Calculated properties

DFT-PBEsol run on FeCoPd (P3m1, trigonal) finished: formation energy from the elements = 0.10 eV atom⁻¹
PBE+D3 run on Sn3Si (P3m1) finished: formation energy from the elements = 0.15 eV atom⁻¹
DFT-PBEsol run on SnZrTe3 (R3m) finished: formation energy from the elements = -0.39 eV atom⁻¹
rSCAN run on Hf₃Ta₂ (P3m1, trigonal) (remark: doubtful: it includes the strain energy of another functional's geometry) finished: formation energy from the elements = 0.23 eV atom⁻¹
DFT-PBE run on ZrTaNb2N4 (P4/mmm) (remark: doubtful: it includes the strain energy of another functional's geometry) finished: formation energy from the elements = -1.33 eV atom⁻¹
DFT-PBEsol run on NiAs-type TiTe (P63/mmc) finished: formation energy from the elements = -0.69 eV atom⁻¹
MACE-MPA-0 (machine-learned potential) run on ordered WGe₀.₅Si₁.₅ (Cm, monoclinic) finished: formation energy from the elements = -0.25 eV atom⁻¹
DFT-PBEsol run on Cr₃GaB₄ (Pmmm, orthorhombic) finished: formation energy from the elements = -0.40 eV atom⁻¹
DFT (LDA) run on TlGeI₃ (R3m, rhombohedral) finished: formation energy from the elements = -0.67 eV atom⁻¹
DFT-PBEsol run on CuMn₂BiSe₄ (Cm, monoclinic) finished: formation energy from the elements = -0.20 eV atom⁻¹
PET-OMAD-S (machine-learned potential) run on In₄Ga₃Sb₇ (R3m, rhombohedral), R3m configuration, 43% heteroatomic pairs finished: formation energy from the elements = -0.08 eV atom⁻¹
optB88-vdW run on Mg₂CdWO₆ (Imm2, orthorhombic) (remark: doubtful: it includes the strain energy of another functional's geometry) finished: formation energy from the elements = -2.22 eV atom⁻¹
DFT-r2SCAN run on PdTaNbTe₆, 2D form (remark: doubtful: it includes the strain energy of another functional's geometry) finished: formation energy from the elements = -0.38 eV atom⁻¹
DFT-r2SCAN run on ordered ReSe₁.₅Te₀.₅ (P3m1, trigonal) (remark: doubtful: it includes the strain energy of another functional's geometry) finished: formation energy from the elements = -0.02 eV atom⁻¹
DFT (LDA) run on WCrTe₄ (P6̄m2, hexagonal) (remark: doubtful: it includes the strain energy of another functional's geometry) finished: formation energy from the elements = -0.02 eV atom⁻¹
MACE-MPA-0 (machine-learned potential) run on Hf5As5O2 (C2/m) finished: formation energy from the elements = -1.41 eV atom⁻¹
PBE+D3(BJ) run on CuGaAsCl (I212121) finished: formation energy from the elements = -0.23 eV atom⁻¹
WC run on Ta₃VS₁₀ (Amm2, orthorhombic) finished: formation energy from the elements = -0.63 eV atom⁻¹
LAK run on BaSrNbPbO₆ (Pmmm, orthorhombic) (remark: doubtful: it includes the strain energy of another functional's geometry) finished: formation energy from the elements = -2.59 eV atom⁻¹
SevenNet-l3i5 (machine-learned potential) run on In₄AlGaN₆ (Cm, monoclinic) finished: formation energy from the elements = -0.25 eV atom⁻¹
r²SCAN+D3(BJ) run on PtSTe (R3m, rhombohedral) finished: formation energy from the elements = -0.04 eV atom⁻¹
DFT-PBEsol run on Li₃Al₂Bi₂ (C2/m, monoclinic) finished: formation energy from the elements = -0.21 eV atom⁻¹
DFT-PBE run on Mo3Mn3Sn2 (Pm) (remark: doubtful: it includes the strain energy of another functional's geometry) finished: formation energy from the elements = 0.24 eV atom⁻¹
PBE+U run on Sr2CuFeF9 (P21) finished: formation energy from the elements = -3.19 eV atom⁻¹